First-principles data

crystal  case  theory  remark  core-level Ti 2p3/2 binding energy (from the Fermi level, calibrated to one measured line) [eV]
bare TiN(100)  surface Ti atom (bonded to 5 N, and to N of the adsorbate; 0.1 Å below the adsorbate-free surface's top heavy atom) beside intact adsorbed NEt3, coverage 0.86 per nm²  r2SCAN ΔSCF on r2SCAN+rVV10 geometries  its lab check passed, but had no case like this; its calibration, in a metal, may not carry over  454.91
bare, unpassivated (001) surface of the C54 polymorph of TiSi₂  surface Ti atom (bonded to 8 Si, and to O of the adsorbate; level with the adsorbate-free surface's top heavy atom; one of 2 alike) beside intact adsorbed EtCOOH, at a coverage of 0.64/nm²  r2SCAN ΔSCF on r2SCAN+rVV10 geometries  its lab check passed, but had no case like this; the thin slab distorts; the surface is metastable, as it has a lower form; its calibration, in a metal, may not carry over; a bond of the surface opens  453.91